Formula & Symmetry & Case & Theory & Result \\
\hline
SnP2S6 & R3 & - & r2SCAN+rVV10 & atomic volume 22.6 Å3/atom \\
Li3MgZn & R3m & - & r²SCAN & E_f -0.08 eV per atom \\
scheelite LLF & - & - & PBE0 & total (electronic + ionic) dielectric constant 7.7 \\
SrNiSn3 & I4mm & (213) surface, no spin & r²SCAN & surface energy per unit area 0.73 J m⁻² \\
ZrSnO4 & P2/c & temperature: 900, bands: hse06, carriers: electrons, doping: 19 & AMSET without the carriers' screening of phonons (r2SCAN's bands fitted to HSE06's, with spin-orbit coupling) & electron mobility at 900 K (AMSET) 3 cm²/(V s); electron drift mobility along the second-best axis at T = 900 K from AMSET 4 cm²/(V s); POP share of the total electron scattering rate at 900 K (pure crystal) 96 %; electron POP scattering rate at 900 K (undoped crystal) 570.7 per ps; electron drift mobility μ computed using AMSET at a carrier density of 10¹⁹ cm⁻³ and 900 K 3 cm²/(V s); electrical conductivity σ calculated with AMSET for 10¹⁹ cm⁻³ electron doping at 900 K 5 S/cm \\
Y2CrSbO7(001) slab & Imma & - & r²SCAN & ionisation energy 3.11 eV \\
Rb2MgSiTe4 & I-42m & - & r²SCAN & r2SCAN-BTE κ_l ∥ a at 300 K 0.64 W/m-K; κ_lat,b (300 K, BTE, r2SCAN) 0.64 W/m-K; c-axis lattice thermal conductivity at 300 K from the Boltzmann transport equation with r2SCAN 1.52 W/m-K; phonon mean free path at which the normalized cumulative κ_L reaches 0.5 (BTE with r2SCAN, T = 300 K) 10.1 nm; r2SCAN-BTE orientationally averaged lattice thermal conductivity at 300 K in the isotopically pure limit 0.96 W/m-K; relative weight of four-phonon processes in the scattering of heat-conducting phonons at 300 K (r2SCAN Boltzmann transport) 15.5 % \\
GeVO(PO4) & P-1 & - & r2SCAN+U & mean free path at which the normalized cumulative κ_ph reaches 0.5 at 300 K in r²SCAN+U BTE calculations 41.8 nm; Γ_4ph/Γ_total of heat-carrying phonons at 300 K (r2SCAN+U, BTE) 10.6 % \\